zinc blende SiGe (F-43m), cobalt on the silicon site (Co_Si), ordered alloy, total magnetic moment 1 μB for q = 0 and 2 μB for q = -1 / DD-r2SCAN (remark: may be a broken-symmetry spin state; such values missed their lab check) / vertical emission energy for radiative electron capture at charge state 0: 0.67 eV / vertical defect-to-conduction-band transition energy, initial charge -1: 0.81 eV / vertical emission energy for radiative capture of a hole by the defect in charge state -1: 0.29 eV / vertical absorption energy for exciting a valence band electron to the defect at charge 0: 0.42 eV
quartz (silica) (P3221), native silicon interstitial (Si_i), total spin moment of 0 μB in the +2 charge state and 1 μB in the +1 charge state, with a metastable structure in the +1 charge state / HSE06 (remark: such energies were too low in their lab check) / vertical emission energy for radiative electron capture at charge state +2: 1.08 eV / vertical defect-to-conduction-band transition energy, initial charge +1: 4.29 eV / vertical emission energy for radiative capture of a hole by the defect in charge state +1: 3.53 eV / vertical absorption energy for exciting a valence band electron to the defect at charge +2: 6.75 eV